First-principles data

[r2SCAN meta-GGA] Cu₂MoO₄(O₂) [P2/c]: magnetic moment = 0.0 μB per atom